DFT results

PBE run on O1 Sn1, nanosheet, -1% equibiaxial in-plane strain finished: E_vac − E_VBM = 5.42 eV
PBEsol run on rhombohedral Cr1 Nb1 in R-3m finished: formation energy per atom = 0.44 eV/atom